Computed values

* Ga3PAs2 (100) (Imm2, no. 44), d_slab = 5.9 Å: PBEsol electron affinity 4.94 eV
* Cu2WP2Cl2, two-dimensional crystal: PBEsol (remark: doubtful) electron affinity 3.64 eV
* In2S2Se (100) (C2, no. 5), d_slab = 4.9 Å: PBEsol+D3(BJ) electron affinity 5.29 eV
* Janus SnSSe (P3m1, no. 156), two-dimensional crystal, thickness of 3 layers: PBE+D3(BJ) (remark: doubtful) electron affinity 5.71 eV